First-principles data

Formula & Symmetry & System & Method & Remark & Energy of cleavage [J m-2] \\
\hline
Bi2Sb2SeTe5 & P2/m & nanosheet, thickness 1 layer & PBE+D3(BJ) & doubtful & 0.41 \\
2H-TaS2 & P63/mmc & sheet, 2 layers & PBE+D3(BJ) & - & 0.59 \\
BiSbS2I2 & Pmc21 & nanosheet, 2 ML & PBEsol+D3(BJ) & - & 1.08 \\
rucklidgeite (Bi2PbTe4) & R-3m & nanosheet, 2 ML & rVV10 & - & 0.44 \\